Simulation summary

DFT (r2SCAN) predicts that MoWSb₃ (space group Cm, #8) has an average DOS within approximately ±0.4 eV of the Fermi level of 0.443 states/eV per atom and an enthalpy of mixing ΔH_mix from the C2/m end members Mo₂Sb₃ and W₂Sb₃ of 2.102 meV/atom.
vdW-DF gives the (100) surface of SrCa2Ga2 (space group I4/mmm) (7.3 Å film) an average DOS within approximately ±0.2 eV of the Fermi level of 0.865 states/eV per atom.
DFT (r2SCAN) predicts that Ag incorporated on the Ti sublattice (site 2 of 3) in Ti₃WAl₂C₂ (space group P3m1, #156) (1 in 12) has a ΔE_sub of 4.12 eV.
DFT (r2SCAN) gives Y₃Au₂Ga (space group P4/mmm, #123) a volume of 23.0 A^3/atom.
DFT (r2SCAN) predicts that Mn substituting for Cu in CuO (space group P42/mmc) (1 in 16) has a spin polarisation of the electronic states near the Fermi level of 11.91 %, a M_tot per cell of 3.102 μ_B and a maximum spin magnetic moment on a single atom of 3.239 μ_B.
DFT (PBEsol) predicts that a (010)-oriented MnFe₅Co₂ surface (space group Cmm2, #35) (7.9 Å film) (remark: doubtful) has an average DOS within approximately ±0.2 eV of the Fermi level of 1.150 states/eV per atom, a spin polarisation of the electronic states near the Fermi level of -30.06 % and a maximum spin magnetic moment on a single atom of 2.726 μ_B.
r2SCAN+D3(BJ) predicts that a neutral Ga self-interstitial in In₂Ga₂S₃Se₃ (space group Cm, #8) (30-atom cell) has a largest displacement of a host atom of 0.335 Å.
PET-MAD-S 1.6 (machine-learned potential) gives Br incorporated on the Cl sublattice in Ac₂NOCl (space group P3m1, #156) (1 in 9) a ΔE_sub of 0.58 eV.
r2SCAN+SOC predicts that neutral antisite As on the Sb sublattice in Al₅P₂AsSb₂ (space group Imm2, #44) (70-atom cell, from the pure elements) (remark: doubtful: it includes the strain energy of another functional's geometry) has a formation enthalpy of -0.85 eV.
DFT (r2SCAN) predicts that the (101) surface of Rb2PdBr4Cl2 (space group I4/mmm) (11.8 Å film) has a surface energy γ of 0.10 J m-2.
r2SCAN+rVV10 gives Se incorporated on the O sublattice in pyrite-type lead dioxide (1 in 16) a ΔE_sub of 3.24 eV.
hybrid DFT (HSE06) gives In₂SiO₅ (space group P1̄, #2) a computed widest gap in the density of states around E_F of 4.128 eV and a computed electronic gap between occupied and empty levels of 4.128 eV.
HSE12s gives a (100)-oriented AlBN₂ surface (space group P4̄m2, #115) (12.6 Å film) a computed direct band gap of 3.901 eV.
DFT (r2SCAN) predicts that a (112̄0)-oriented In₅NP₂Sb₂ surface (space group R3m, #160) (8.4 Å film) has a mean distance to the closest neighbouring atom of 2.499 Å, a slab thickness between the outermost nuclei of 7.846 Å and a shortest interatomic distance of 2.084 Å.
MS-B86bl gives TiZn (space group P4/mmm, #123) a computed VBM–CBM gap of 0.00 eV.
DFT-LDA gives Mo incorporated on the Ag sublattice in silver carbonate (space group P2₁/m, #11) (1 in 12) (remark: doubtful: the moment doesn't fit the electron count, so bands are partly filled on this k-mesh) a M_tot per cell of 4.417 μ_B and a maximum spin magnetic moment on a single atom of 2.926 μ_B.
DFT (PBEsol) predicts that neutral antisite Au on the Ga sublattice in AuCu₅Ga₂ (space group I4/mmm, #139) (32-atom cell) has an average DOS within approximately ±0.4 eV of the Fermi level of 0.305 states/eV per atom.
DFT (r2SCAN) gives a (110)-oriented YPtGa₄ surface (space group Cmcm, #63) (4.1 Å film) a mean distance to the closest neighbouring atom of 2.538 Å, a slab thickness between the outermost nuclei of 2.688 Å and a shortest interatomic distance of 2.462 Å.
BEEF-vdW predicts that Zn incorporated on the Cu sublattice in Ti₂Pt₂NiCuAl₂ (space group P4̄m2, #115) (1 in 4) (remark: doubtful: it includes the strain energy of another functional's geometry) has a ΔE_sub of 0.17 eV.
BEEF-vdW gives CoRh₃Ni₄Cu₆ (space group Pm, #6) (remark: doubtful: it includes the strain energy of another functional's geometry) an enthalpy of mixing ΔH_mix from the R3̄m end members Co₂Ni₂Cu₃ and Rh₂Ni₂Cu₃ of 3.130 meV/atom.
DFT (PBEsol) gives Cd₃Zn₂SeTe₄ (space group Imm2, #44) a directional harmonic mean hole mass ⟨1/m_h*⟩⁻¹ of 0.149 m_e, a G_H of 17.38 GPa, a Young's modulus E in the Hill approximation of 46.37 GPa, a Poisson's ratio ν_H in the Hill approximation of 0.334 and a speed of sound (longitudinal, polycrystalline) of 3.470 km/s.
PET-MAD-S 1.6+D3(BJ) (machine-learned potential) predicts that Be₂HgZn₃S₆ (space group C2, #5) has a G_H of 38.08 GPa, a Young's modulus E in the Hill approximation of 98.46 GPa, a Poisson's ratio ν_H in the Hill approximation of 0.293, a speed of sound (longitudinal, polycrystalline) of 5.312 km/s, a transverse elastic wave velocity in the polycrystal of 2.876 km/s and a Debye characteristic temperature from elastic data of 362.9 K.
DFT (r2SCAN) gives a (100)-oriented UIr₂Ge₂ surface (space group P4/nmm, #129) (6.2 Å film) (remark: not the ground state) a WF of 4.16 eV.
DFT (r2SCAN) predicts that a neutral La vacancy in LaRh2Cu4 (space group I4/mmm) (28-atom cell, from the pure elements) has a formation enthalpy of 3.35 eV.